Computed values

Q: What does rev-vdW-DF2 give for Rh(C2H4)2 on Rh(211) (remark: a pose with a barely broken bond is lower; some starts fell apart, so it may be short-lived)?
A: The nearest-neighbour distance from adsorbate Rh to surface Rh is 2.60 Å, the closest C(ads)–Rh(surf) contact is 2.09 Å, the closest H(ads)–Rh(surf) contact is 1.92 Å, the d(C–H) in the adsorbate is 1.15 Å, the maximum Rh–C bond distance in the adsorbate is 2.19 Å and the longest carbon-carbon bond length in the adsorbate is 1.48 Å.